Calculated properties

When beta-tin(II) sulfide ((010) plane strained biaxially by +2%, remaining dimensions unchanged) is calculated with DFT (PBEsol), the total energy per atom referenced to zero strain is 7.783 meV per atom and the direction-averaged in-plane stress σip (positive for tension) is 2.645 GPa.
When In3GaAl2As5P (Cm) is calculated with DFT-LDA, the average electron effective mass is 0.03 m0.
When Cu2HgTiS4 (I-42m) (+1.5% uniaxial strain along [100]) is calculated with HSE06 hybrid DFT, the cell volume per atom is 20.4 Å³ per atom.
We ran r2SCAN+rVV10 on CoAu3 (Pm-3m) (remark: not the ground state; doubtful) and found that its net spin moment is 0.51 μB per atom.
We ran DFT (PBEsol) on Li3BiO4 (I-42m) and found that its average electron effective mass is 0.46 m0.
We ran r2SCAN+rVV10 on AgWP2S6 (P2/c) (remark: doubtful: a missing or small moment may come from starting with too little spin, or none) and found that its calculated E_gap is 0.00 eV.
When ordered Hf1.5Zr0.5C (Pm) is calculated with WC (remark: doubtful: it includes the strain energy of another functional's geometry), the formation energy is -0.73 eV/atom.
We ran r2SCAN+D3(BJ) on C6H10ClNPbS2 (P-1) and found that its cell volume per atom is 11.6 Å³ per atom.